| Crystal | Space group | System | Method | Result |
|---|---|---|---|---|
| Bi2Ni2O7 | R-3m | - | r2SCAN+U | largest atomic moment 1.65 μB; magnetisation 0.28 T; size of the spin polarisation at Fermi level 39 %; lead of parallel spins over the best other order 10 meV per magnetic atom |
| KBaHfNbO6 | F-43m | - | DFT-r2SCAN | electronic permittivity by r2SCAN 4.73 |
| Cu15Zn8GeS24 | P3m1 | - | DFT-r2SCAN | density 4.42 g/cm³; energy above competing phases 26 meV/atom; cohesive energy 3.54 eV/atom; states at Fermi level 0.54 per eV per atom |
| MgBeTi2V2O8 | Cmc21 | - | r2SCAN+U | energy of formation -2.91 eV/atom |
| WSi2O6 | C2/c | - | r2SCAN+U | lowest optical vibration at Γ 102 cm⁻¹ |
| Al4Zr3O12 | P4/nbm | - | DFT-r2SCAN | energy of formation -3.42 eV/atom |
| TaCuSi | Pnma | - | Meep, on r2SCAN | contrast of the mask's dense lines 95.3 %; mask's difference in best focus between two pitches 5.4 nm |
| caesium iodate | R3m | temperature: 300 | Boltzmann equation in the hybrid HSE06 | mean width of the phonons, as a share of their frequency, at 300 K by the Boltzmann equation in HSE06 9.40 % |
| SrZnSbH | R-3m | - | DFT-HSE06 | calculated least direct gap 1.00 eV |
| CsTiO(NO3)3 | P21 | - | r2SCAN+rVV10 | shear modulus 6 GPa; Young's modulus 17 GPa |
| NaMnVO4 | R-3 | - | a learned potential, harmonic, on a structure that the potential relaxed and DFT didn't | lowest optical phonon at Γ (negative if imaginary) by a learned potential 87 cm⁻¹; highest phonon at Γ without the LO shift by a learned potential 982 cm⁻¹; lowest phonon among the waves that double the cell (negative if imaginary) by a learned potential 33 cm⁻¹; most imaginary phonon (negative, or 0 if there is none) by a learned potential 0 cm⁻¹; top of the phonon spectrum by a learned potential 985 cm⁻¹; mean phonon frequency by a learned potential 345 cm⁻¹ |
| NF3 | P-1 | (101) surface | r2SCAN+rVV10 | surface energy 0.09 J/m2 |